First-principles data

formula & symmetry & functional & remark & calculated VBM–CBM gap [eV] \\
\hline
monoclinic VSiO$_{3}$ & C2/c & HSE06 hybrid DFT & not the ground state & 2.4 \\